* ZrSnO4 (I41/a): DFT-HSE06 theoretical minimum direct energy gap 4.99 eV, theoretical band gap with SOC 4.99 eV, theoretical minimum vertical band gap in the presence of SOC 4.99 eV
* MnPd<sub>6</sub>Au (P4/mmm): DFT-r2SCAN average partial charge on manganese by Bader partitioning 0.99 e, average partial charge on palladium by Bader partitioning -0.14 e, average partial charge on gold by Bader partitioning -0.17 e
* RbLiAg<sub>2</sub>Te<sub>2</sub> (C2/m): DFT-HSE06 theoretical minimum direct energy gap 1.31 eV, theoretical band gap with SOC 1.14 eV, theoretical minimum vertical band gap in the presence of SOC 1.18 eV
* Y<sub>2</sub>FeCoSi<sub>2</sub> (P-4m2): DFT-r2SCAN E<sub>f</sub> -0.6 eV per atom
* KPuTe4 (P4/nbm): r²SCAN+rVV10 total magnetic moment per atom 0.0 Bohr magnetons per atom
* RbTlSO4 (Cmcm): DFT-r2SCAN ΔE(VB1–VB2) 0.69 eV
* SbPO<sub>2</sub>F<sub>6</sub> (P-1): r²SCAN+rVV10 shifted to the HSE06 gap long-wavelength limit of the optical refractive index n<sub>∞</sub> 1.47, optical permittivity ε<sub>opt</sub> 2.16, index of refraction at 589 nm 1.48, zero-frequency electronic birefringence Δn(0) 0.025, birefringence (λ = 589 nm) 0.025, V<sub>d</sub> 84
* Sr<sub>2</sub>PbGe<sub>2</sub> (Cmmm): DFT-r2SCAN volume 29 Å³ per atom